Li_Ir in a-Ir<sub>45</sub>Ta<sub>55</sub> (site-averaged) was studied in DFT-r2SCAN (remark: not checked against measurements; a learned potential made the glass; only 1 site gave a value; sites were chosen for an easy hop of the host's atom), where its jump barrier into an adjacent iridium vacancy equals 1.08 eV.